Within ωB97M-V/SMD//B3LYP-D4, the cleavage of the Si–Ge bond by HF in water for the SiH2(GeH3)-GeH3 cluster model of SiGe (1 M etchant, 6 more waters treated explicitly, associative channel) (remark: this method missed its lab check; no saddle was found, so a constrained structure stands in for it) is found to have a Gibbs free energy of TS2 (Si–Ge bond cleavage) relative to the separated reactants at 25 °C of 87.2 kJ mol⁻¹.